Computed values

[r2SCAN+rVV10] alpha-cristobalite SiO2 (101) surface carrying 4.9 × 10¹⁴ single silanols/cm², band of the O-H stretch of weakly hydrogen-bonded OH bonded to Si (one mode per cell) at the reacting site after the step O-HfCl3* + MeNH2 → O-HfCl2(NHMe)* + HCl (earlier: HfCl4 binds at O-H and loses Cl as HCl), in-plane cell area of 1.6 nm² (remark: not checked against measurements; the product may have lower forms): infrared intensity (per cell, field normal to the surface) = 77 km/mol
[DFT (r2SCAN)] MgO (Fm-3m), Na on Mg's site next to Ti on Mg's site, in its lowest form at each charge (remark: the supercell may bias an open shell's anisotropy; not checked against measurements): slope of the formation energy with tensile biaxial strain in the (001) plane (charge -1, Fermi level at the valence band top, minimum over orientations) = -141 meV/%, slope of the formation energy with tensile biaxial strain in the (001) plane (charge -1, Fermi level at the valence band top, maximum over orientations) = -101 meV/%, slope of the formation energy with tensile strain under uniaxial stress along [110] (charge -1, Fermi level at the valence band top, minimum over orientations) = -67 meV/%, slope of the formation energy with tensile strain under uniaxial stress along [110] (charge -1, Fermi level at the valence band top, maximum over orientations) = -46 meV/%
[TASK on r2SCAN geometries] 3C-SiC (F-43m) with Tl on 3.12% of the C sites (1.5×10²¹ cm⁻³), periodic array of neutral dopants, at the undoped r2SCAN lattice, no spin-orbit coupling (remark: not checked against measurements): theoretical mean energy of the second-lowest majority-spin impurity band in the gap (above the valence band edge) = 1.81 eV, theoretical bottom of the second-lowest majority-spin impurity band in the gap (above the valence band edge) = 1.67 eV, theoretical top of the second-lowest majority-spin impurity band in the gap (above the valence band edge) = 2.06 eV, filling of the second-lowest majority-spin impurity band in the gap = 100 %, share on Tl of the second-lowest majority-spin impurity band in the gap = 31 %, share on Tl's neighbors of the second-lowest majority-spin impurity band in the gap = 23 %
[r2SCAN on r2SCAN+rVV10 geometries] clean m-HfO2(001), surface Hf atom (bonded to 4 O, and to O of the adsorbate; 0.9 Å below the adsorbate-free surface's top heavy atom) beside reacted Si(OEt)4 (split into C6H15O3Si (on Hf and O) and C2H5O (on Hf)), surface coverage 0.95 nm⁻² (remark: the surface is metastable, as it has a lower form; other products may be lower): Bader charge of Hf (ground state) = 2.53 e, Bader charge of Hf (with the core hole, counting its charge) = 2.68 e
[r2SCAN+rVV10] wurtzite AlN(0001) thin-film capacitor with its top and bottom Pt(111) electrodes shorted together, 8 cation planes thick, fcc Pt strained to fit the film, abrupt single-domain model, with 2/3 N added for each outermost cation at its top interface, polarized toward the top interface, planes counted from the interface that the polarization points away from (remark: not checked against measurements; an electrode reconstructed): out-of-plane polar cation-anion offset in cation plane 7 = 0.58 Å, out-of-plane polar cation-anion offset in cation plane 8 = 0.59 Å
[DFT (r2SCAN)] amorphous InZnO_x (In/Zn = 1/2), O atom (bonded to 2 In and 2 Zn; 2.92 Å from the defect) (the lower in coupling of 2 such) at an O vacancy (charge +2; the missing O was bonded to 2 In and 2 Zn; nearest metals Zn at 2.3 Å, Zn at 2.3 Å, In at 2.7 Å, In at 3.0 Å and Zn at 3.0 Å) (remark: such values missed their lab check; a learned potential made the glass): quadrupole coupling C_Q of ¹⁷O = -2.89 MHz, field-gradient asymmetry η = 0.72
[HISS] monoclinic zirconium oxide, strontium atom occupying a zirconium lattice site, M_tot = 0 μ_B at q = 0, M_tot = 1 μ_B at q = -1, metastable state at q = 0 (remark: one charge is never the lowest (negative U); this method missed its lab check): transition level above valence band (0/-1) = 1.91 eV, transition level below conduction band (0/-1) = 4.23 eV
[DFT (r2SCAN)] amorphous InZnO_x (In/Zn = 5/1), O atom (bonded to 4 In; 3.58 Å from the defect) at an O vacancy (charge 0; the missing O was bonded to 3 In; nearest metals In at 1.7 Å, In at 1.8 Å, In at 2.1 Å, In at 3.5 Å and In at 3.8 Å) (remark: not checked against measurements; a learned potential made the glass; it may ionize in a larger cell; with the core hole its sign may differ): initial-state O 1s binding-energy shift (relative to its element's mean in the defect-free film) = 0.20 eV, initial-state O 1s binding-energy shift (relative to the same atom without the defect) = -0.19 eV
[HSE06 on r2SCAN geometries] amorphous InGaO_x (In/Ga = 2/1), O atom (bonded to 2 In and 1 Ga; 3.27 Å from the defect) at interstitial H (charge -1; as a hydroxyl; nearest metals In at 2.6 Å, In at 2.6 Å, In at 2.6 Å, Ga at 2.8 Å and In at 2.9 Å) (remark: such values missed their lab check; a learned potential made the glass; it may ionize in a larger cell; metals trap two of the electrons, and in HSE06 such forms are almost never as stable as charge +1): quadrupole coupling C_Q of ¹⁷O = 5.63 MHz
[r2SCAN ΔSCF on HSE06+D3(BJ) geometries] amorphous HfO2 on monolayer WSe2, Hf atom (bonded to 7 O at 1.78 to 2.57 Å; 1.8 Å from the defect's centre; 2.4 Å into the amorphous HfO2 from the interface) at an O dangling bond (backed by one Hf) (charge -1; 1.0 Å into the amorphous HfO2 from the interface) in a stack (remark: atoms' shifts narrowly missed their lab check; one small model of the interface; the frozen core made Hf's shifts 21% too large in test molecules): core-level Hf 4f binding-energy shift (relative to the same atom without the defect) = -1.28 eV
[PBE0-D3(BJ)//ωB97X-D3(BJ)] gas-phase dissociative electron attachment e⁻ + BMe2(hfac) → BMe2⁻ + hfac, hfac: hexafluoroacetylacetonato (remark: not checked against measurements): thermochemical threshold energy at 0 K = 5.63 eV
[DFT-PBEsol] amorphous Si3N4 with 4.3 NH2 and 4.3 NH per nm², band of the N-H stretch of NH bonded to Hf and Si (one mode per cell) at the reacting site after the step N-H* + Hf(NMe2)4 → N-Hf(NMe2)3* + HNMe2, 1.2 nm² cell (remark: one small patch, and a learned potential made the glass; the product may have lower forms): mean length of the stretching bonds = 1.029 Å
[DFT-PBEsol] Sc-doped polar orthorhombic ZrO2 (Pca2₁) with Sc on 12.5% of cation sites and charge-compensating vacancies on 3.12% of O sites, film constrained in plane to the (111) net of the polar phase, biaxially strained by 0%, own lowest-energy orientation, alloy modeled by one Zr28Sc4O62 SQS (remark: not checked against measurements; the best-oriented polar phase is strongly distorted): shortest edge of the pseudocubic cell = 5.053 Å, middle edge of the pseudocubic cell = 5.096 Å, longest edge of the pseudocubic cell = 5.219 Å
[B3LYP-D4/C-PCM] the aqueous oxidation of the Si-Si bond of Si(SiH3)(OH)2-SiH3 (a cluster model of silicon) by HO2⁻, 1 further explicit water, etchant at 1 mol/L, multistep oxidation (remark: this method missed its lab check; rough, as its top isn't a saddle; with so few waters the barrier may be far off): Gibbs energy rise at 25 °C (between the two points that set ωB97M-V's barrier) = 33.1 kJ/mol
[RPBE//rev-vdW-DF2] the reaction HCOOH* → COOH* + H* on Mo(321) precovered with 1.8 acac per nm², 1.67 nm² cell, acac: acetylacetonate (remark: the layer has a lower arrangement that the search missed; the clean surface's cell may differ in width): energy of the transition state less that on the clean surface, both relative to the gas = 0.14 eV
[hybrid DFT (HSE06)] Dy2O3 (Ia-3), Rh on Dy's site, on the 8a site with 6 O neighbours at a mean 2.28 Å, with the pure elements as reservoirs (remark: a hybrid suits this metal reservoir poorly; the guest's 4f shell is frozen; not checked against measurements): formation energy with Fermi level at valence band top (charge -2) = 15.52 eV, formation energy with Fermi level at valence band top (charge -3) = 20.78 eV, formation energy with Fermi level at valence band top (charge -4) = 26.17 eV